First-principles data

Task: estimate the DFT (LDA) result for Sn3S5Se (space group P3m1, trigonal).
Answer: elastic constant C13 20.76 GPa, elastic constant C33 33.72 GPa and elastic constant C44 13.35 GPa